DFT results

Os3 Ta1 (space group Pm-3m, No. 221) was studied in PBEsol, where its dimensionless electron–phonon coupling λ_el-ph equals 0.856 and its electronic mean free path at room temperature equals 3.947 nm.
face-centered cubic platinum was studied in r²SCAN, where its dimensionless electron–phonon coupling λ_el-ph equals 0.677 and its electronic mean free path at room temperature equals 5.120 nm. Experimentally, Pt (Fm-3m) has an electron–phonon coupling constant of 0.6 (empirical, from tunnelling, Tc and specific heat).
Mo (molybdenum) (space group Im-3m, No. 229) (under biaxial strain of +1.6% in the (110) plane) was studied in r²SCAN, where its dimensionless electron–phonon coupling λ_el-ph equals 0.435 and its electronic mean free path at room temperature equals 12.54 nm. Experiment gives unstrained Mo (bcc, Im-3m) an electron–phonon coupling constant of 0.41 (by McMillan's formula, from McMillan equation with mu* = 0.13).
Within PBEsol, Cu1 Ru1 Sc1 Zr1 (space group F-43m, No. 216) (lattice fixed to that of ScZrRuIr) is found to have a dimensionless electron–phonon coupling λ_el-ph of 0.437 and an electronic mean free path at room temperature of 5.232 nm.
Au4 Cu1 Ga1 (space group Cmmm, No. 65) was studied in r²SCAN, where its dimensionless electron–phonon coupling λ_el-ph equals 0.759 and its electronic mean free path at room temperature equals 6.663 nm.
Sb1 Y2 Zn1 (space group Amm2, No. 38) was studied in r²SCAN, where its dimensionless electron–phonon coupling λ_el-ph equals 0.305 and its electronic mean free path at room temperature equals 5.124 nm.
Au1 Li2 Si1 (space group F-43m, No. 216) was studied in PBEsol, where its dimensionless electron–phonon coupling λ_el-ph equals 0.413 and its electronic mean free path at room temperature equals 11.40 nm.
Within r²SCAN, Pd7 Zn1 (space group Fm-3m, No. 225) (lattice fixed to that of Au7Zn) is found to have a dimensionless electron–phonon coupling λ_el-ph of 0.504 and an electronic mean free path at room temperature of 4.190 nm.
Within PBEsol, C1 Hf1 N3 Ta3 (space group Pm-3m, No. 221) (remark: doubtful) is found to have a dimensionless electron–phonon coupling λ_el-ph of 2.083 and an electronic mean free path at room temperature of 1.805 nm.
Within r²SCAN, Nb3 Ta2 W1 (space group Amm2, No. 38) is found to have a dimensionless electron–phonon coupling λ_el-ph of 0.870 and an electronic mean free path at room temperature of 3.723 nm.
ZrAlB4 (space group Pmma) (2 + 2 superlattice) was studied in PBEsol, where its dimensionless electron–phonon coupling λ_el-ph equals 0.302 and its electronic mean free path at room temperature equals 15.19 nm.
Within r²SCAN, Al5 Mo1 Pt1 Ti1 (space group Pmm2, No. 25) is found to have a dimensionless electron–phonon coupling λ_el-ph of 0.708 and an electronic mean free path at room temperature of 3.422 nm.
Within PBEsol, Al2 Ti1 (space group Cmcm, No. 63) (lattice fixed to that of MoAl2) is found to have a dimensionless electron–phonon coupling λ_el-ph of 0.291 and an electronic mean free path at room temperature of 7.001 nm.
Within r²SCAN, ordered W0.75Mo0.25N (space group Pm, No. 6) (remark: doubtful) is found to have a dimensionless electron–phonon coupling λ_el-ph of 1.557 and an electronic mean free path at room temperature of 1.460 nm.
Within r²SCAN, SrMgAgAl2 (space group Imm2) is found to have a dimensionless electron–phonon coupling λ_el-ph of 0.336 and an electronic mean free path at room temperature of 10.29 nm.
Within r²SCAN, WTaGeSi3 (space group Amm2) is found to have a dimensionless electron–phonon coupling λ_el-ph of 0.229 and an electronic mean free path at room temperature of 13.77 nm.
Within PBEsol, Al3 Co1 Cu1 Ni1 (space group P3m1, No. 156) (biaxially strained by +1.6% in the (11-20) plane, cell otherwise fixed) is found to have a dimensionless electron–phonon coupling λ_el-ph of 0.218 and an electronic mean free path at room temperature of 16.04 nm.
Within r²SCAN, ordered Ta0.5Nb0.5Mo (space group Fm-3m, No. 225) is found to have a dimensionless electron–phonon coupling λ_el-ph of 0.275 and an electronic mean free path at room temperature of 15.62 nm.
Within r²SCAN, Ga1 Sr1 Zn1 (space group Imm2, No. 44) is found to have a dimensionless electron–phonon coupling λ_el-ph of 0.454 and an electronic mean free path at room temperature of 5.846 nm.
Mo3 Nb5 (space group Cmmm, No. 65) was studied in r²SCAN, where its dimensionless electron–phonon coupling λ_el-ph equals 0.521 and its electronic mean free path at room temperature equals 7.871 nm.
Au1 Ge1 Lu1 (space group P6_3mc, No. 186) (+2% [1-100] uniaxial strain, lateral dimensions fixed) was studied in PBEsol (remark: doubtful), where its dimensionless electron–phonon coupling λ_el-ph equals 0.155 and its electronic mean free path at room temperature equals 16.88 nm.
Within r²SCAN, B2 Sc1 Ta1 (space group Amm2, No. 38) is found to have a dimensionless electron–phonon coupling λ_el-ph of 0.385 and an electronic mean free path at room temperature of 6.109 nm.
Within r²SCAN, Ta3Mo (space group P2/m) is found to have a dimensionless electron–phonon coupling λ_el-ph of 0.770 and an electronic mean free path at room temperature of 4.494 nm.
C1 Mo1 N1 Ti1 (space group Pmm2, No. 25) was studied in r²SCAN, where its dimensionless electron–phonon coupling λ_el-ph equals 0.667 and its electronic mean free path at room temperature equals 2.495 nm.
Within PBEsol, Nb2C (niobium subcarbide) (space group Pnnm, No. 58) is found to have a dimensionless electron–phonon coupling λ_el-ph of 0.313 and an electronic mean free path at room temperature of 7.755 nm.
Si2 Ta3 W1 (space group Fmm2, No. 42) was studied in PBEsol, where its dimensionless electron–phonon coupling λ_el-ph equals 0.605 and its electronic mean free path at room temperature equals 3.011 nm.
Within PBEsol, Mo4 Sc1 Ti1 (space group F-43m, No. 216) (lattice fixed to that of ScHfMo4) is found to have a dimensionless electron–phonon coupling λ_el-ph of 0.379 and an electronic mean free path at room temperature of 6.030 nm.
Ba2 Nb1 O6 Ti1 (space group Fm-3m, No. 225) (at p = 2 GPa) was studied in r²SCAN, where its dimensionless electron–phonon coupling λ_el-ph equals 0.192 and its electronic mean free path at room temperature equals 12.38 nm.
Al3 Cu1 Ti2 (space group Cmmm, No. 65) (lattice fixed to that of Ti2PtAl3) was studied in r²SCAN, where its dimensionless electron–phonon coupling λ_el-ph equals 0.198 and its electronic mean free path at room temperature equals 9.904 nm.
Within r²SCAN, Ag1 Al1 In1 Zr1 (space group Pmmm, No. 47) is found to have a dimensionless electron–phonon coupling λ_el-ph of 0.219 and an electronic mean free path at room temperature of 14.00 nm.
TiVMoRu (space group F-43m) was studied in r²SCAN, where its dimensionless electron–phonon coupling λ_el-ph equals 0.526 and its electronic mean free path at room temperature equals 5.890 nm.
Within r²SCAN, Ag1 Au1 In1 Y1 (space group F-43m, No. 216) is found to have a dimensionless electron–phonon coupling λ_el-ph of 0.517 and an electronic mean free path at room temperature of 6.857 nm.